DFT results

[RPBE ΔSCF on r²SCAN+rVV10 geometries] clean TiN(100), surface Ti atom (bonded to 5 N, and to C of the adsorbate; level with the adsorbate-free surface's top heavy atom) beside intact adsorbed 1,3-dimethylimidazol-2-ylidene, adsorption density 0.86 nm⁻² (remark: its lab check passed, but had no case like this; the hole is probably overscreened in this small cell): core-level Ti 2p3/2 binding-energy shift (relative to the substrate's own line) = 0.13 eV
[PBEsol ΔSCF on r²SCAN+rVV10 geometries] pristine C54 TiSi2(001), surface Ti atom (bonded to H and 7 Si, and to C and Al of the adsorbate; 0.1 Å above the adsorbate-free surface's top heavy atom) beside intact adsorbed AlMe2(OiPr), adsorption density 0.64 nm⁻² (remark: its lab check passed, but had no case like this; the thin slab distorts; the surface is metastable, as it has a lower form; a bond of the surface opens): core-level Ti 2p3/2 binding-energy shift (relative to the substrate's own line) = 0.51 eV